DFT results

| compound | functional | remark | result |
|---|---|---|---|
| Pt(110) on Sr$_2$Ta$_2$O$_7$(010) | r²SCAN+rVV10 | this method failed a lab check: work of separation | work of separation 1.40 J/m² |
| BaCu$_2$O$_2$(100)/SrCu$_2$O$_2$(100) heterointerface | r²SCAN+rVV10 with HSE06 band edges | - | valence offset (film less substrate) 0.0803 eV; conduction offset (film less substrate) -0.429 eV |
| Ir$_3$V on a-ZrO$_2$ | r2SCAN meta-GGA | a learned potential made the glass | work function of the parted electrode 4.62 eV; unrelaxed work of separation 2.45 J/m² |
| Pm-3m ThTe(110) on Fddd InOF(100) | r²SCAN+rVV10 | this method failed a lab check: work of separation | work of separation 2.74 J/m² |
| Nd(0001) on BeTe(110) | r²SCAN+rVV10 | - | shortest distance across 2.86 Å; interface dipole -0.708 eV |
| t-ZrO$_2$(001)/AlAs(100) heterointerface | r²SCAN+rVV10 with HSE06 band edges | - | valence offset (film less substrate) -3.81 eV; conduction offset (film less substrate) -0.101 eV |
| L12 titanium trialuminide | r2SCAN meta-GGA | - | work of adhesion to Cu(001) by r2SCAN 2.51 J/m²; energy of the interface with Cu(001) by r2SCAN 0.32 J/m²; wetting ratio with Cu(001) by r2SCAN 0.718 |
| Pm-3m LaCd(110) on Pnma CaZrO3(100) | r²SCAN+rVV10 with HSE06 band edges | this method failed a lab check: a barrier's change between two metals on one substrate | electron barrier 0.554 eV; hole barrier 5.08 eV |